SevenNet-l3i5 (machine-learned potential) predicts that In5Sn [#12] has a bulk modulus B of 37 GPa. PET-OMAD-S (machine-learned potential) predicts that Mg2CdZnTe4 [Pmm2] (+1.12% shear strain between [010] and [100]) has a strain energy of 0.100 meV/atom and a σ_shear of 0.091 GPa. r2SCAN predicts that CaFeCoSiP [#44] has a mean atomic volume of 14 Å^3/atom. BLYP predicts that MgY2ScAs [#123] has an electronic DOS in a window of about ±0.2 eV centered on the Fermi energy of 1.270 states/eV per atom.